Neutral Vac_P in CrPd5P (space group P4/mmm) (28-atom cell, from the pure elements) was studied in PBEsol, where its defect formation energy equals 3.27 eV.